Computed values

[r2SCAN+DMFT at 600 K with a fixed double counting, paramagnetic, with an assumed rate for phonons] Fe2GeMnN [I4/mcm, tetragonal]: ρ_DMFT(600 K) = 195 μΩ·cm, S(600 K) from paramagnetic DMFT = 16 μV/K
[r2SCAN+DMFT at 600 K with a fixed double counting, paramagnetic, with an assumed rate for phonons] Ta9Fe21Al10 intermetallic [P4/mmm, tetragonal]: ρ_DMFT(600 K) = 2365 μΩ·cm
[r2SCAN+DMFT at 600 K with a fixed double counting, paramagnetic, with an assumed rate for phonons] AlFe3LiN8Si3 [P-4, tetragonal], double counting: fixed, bands: r2scan, kelvin: 600: ρ_DMFT(600 K) = 2504 μΩ·cm, S(600 K) from paramagnetic DMFT = 11 μV/K
[r2SCAN+DMFT at 600 K with a fixed double counting, paramagnetic, with an assumed rate for phonons] FeCo3 intermetallic [Fm-3m, cubic]: ρ_DMFT(600 K) = 56 μΩ·cm, S(600 K) from paramagnetic DMFT = 4 μV/K
[r2SCAN+DMFT at 600 K with a fixed double counting, paramagnetic, with an assumed rate for phonons] Fe3Zn intermetallic [Fm-3m, cubic], double counting: fixed, bands: r2scan, kelvin: 600: ρ_DMFT(600 K) = 179 μΩ·cm, S(600 K) from paramagnetic DMFT = 10 μV/K
[r2SCAN+DMFT at 600 K with a fixed double counting, paramagnetic, with an assumed rate for phonons] SmMnGa intermetallic [Pnma, orthorhombic], double counting: fixed, bands: r2scan, kelvin: 600: ρ_DMFT(600 K) = 234 μΩ·cm, S(600 K) from paramagnetic DMFT = -1 μV/K
[r2SCAN+DMFT at 600 K with a fixed double counting, paramagnetic, with an assumed rate for phonons] cesium iron telluride CsFe2Te2 [Cmmm, orthorhombic], double counting: fixed, bands: r2scan, kelvin: 600: ρ_DMFT(600 K) = 1421 μΩ·cm
[r2SCAN+DMFT at 600 K with a fixed double counting, paramagnetic, with an assumed rate for phonons] magnesium manganese nitride MgMn3N [Pm-3m, cubic], double counting: fixed, bands: r2scan, kelvin: 600: ρ_DMFT(600 K) = 239 μΩ·cm, S(600 K) from paramagnetic DMFT = -2 μV/K
[r2SCAN+DMFT at 600 K with a fixed double counting, paramagnetic, with an assumed rate for phonons] ZrMnCo2As2 [I-42d], double counting: fixed, bands: r2scan, kelvin: 600: ρ_DMFT(600 K) = 480 μΩ·cm, S(600 K) from paramagnetic DMFT = -37 μV/K
[r2SCAN+DMFT at 600 K with a fixed double counting, paramagnetic, with an assumed rate for phonons] chromium manganese silicide CrMnSi4 [C222, orthorhombic], double counting: fixed, bands: r2scan, kelvin: 600: ρ_DMFT(600 K) = 402 μΩ·cm
[r2SCAN+DMFT at 600 K with a fixed double counting, paramagnetic, with an assumed rate for phonons] CoNi3 [P63/mmc], double counting: fixed, bands: r2scan, kelvin: 600: ρ_DMFT(600 K) = 43 μΩ·cm
[r2SCAN+DMFT at 600 K with a fixed double counting, paramagnetic, with an assumed rate for phonons] manganese iron silicide Mn3Fe3Si2 [R3m, rhombohedral]: ρ_DMFT(600 K) = 158 μΩ·cm, S(600 K) from paramagnetic DMFT = -9 μV/K
[r2SCAN+DMFT at 600 K with a fixed double counting, paramagnetic, with an assumed rate for phonons] manganese aluminum silicide Mn4Al3Si5 [P4mm, tetragonal], double counting: fixed, bands: r2scan, kelvin: 600 (remark: with mostly assumed scattering): ρ_DMFT(600 K) = 279 μΩ·cm
[r2SCAN+DMFT at 600 K, paramagnetic, with an assumed rate for phonons] vanadium oxide VO [R-3, rhombohedral], double counting: following, bands: r2scan, kelvin: 600: ρ_DMFT(600 K) = 293 μΩ·cm
[r2SCAN+DMFT at 600 K with a fixed double counting, paramagnetic, with an assumed rate for phonons] BeFe14NiSi8Ti4V4 [F-43m, cubic], double counting: fixed, bands: r2scan, kelvin: 600 (remark: with mostly assumed scattering): ρ_DMFT(600 K) = 302 μΩ·cm
[r2SCAN+DMFT at 600 K with a fixed double counting, paramagnetic, with an assumed rate for phonons] CoPt2 intermetallic [I4/mmm, tetragonal], double counting: fixed, bands: r2scan, kelvin: 600: ρ_DMFT(600 K) = 30 μΩ·cm
[r2SCAN+DMFT at 600 K, paramagnetic, with an assumed rate for phonons] bismuth ruthenium iridium oxide Bi4Ru3IrO14 [R-3m, rhombohedral], double counting: following, bands: r2scan, kelvin: 600 (remark: with mostly assumed scattering): ρ_DMFT(600 K) = 142 μΩ·cm
[r2SCAN+DMFT at 600 K with a fixed double counting, paramagnetic, with an assumed rate for phonons] ordered Mn2Ga0.5Al2.5 [C2/m, monoclinic]: ρ_DMFT(600 K) = 195 μΩ·cm, DFT+DMFT thermopower S(600 K) = -4 μV/K
[r2SCAN+DMFT at 600 K with a fixed double counting, paramagnetic, with an assumed rate for phonons] titanium manganese silicide TiMn20Si7 [R-3, rhombohedral], double counting: fixed, bands: r2scan, kelvin: 600 (remark: with mostly assumed scattering): ρ_DMFT(600 K) = 84 μΩ·cm
[r2SCAN+DMFT at 600 K with a fixed double counting, paramagnetic, with an assumed rate for phonons] alpha′-CoFe, double counting: fixed, bands: r2scan, kelvin: 600: ρ_DMFT(600 K) = 83 μΩ·cm, DFT+DMFT thermopower S(600 K) = -4 μV/K
[r2SCAN+DMFT at 600 K with a fixed double counting, paramagnetic, with an assumed rate for phonons] iron gallium germanide Fe4Ga11Ge [P2/m, monoclinic], double counting: fixed, bands: r2scan, kelvin: 600 (remark: with mostly assumed scattering): ρ_DMFT(600 K) = 619 μΩ·cm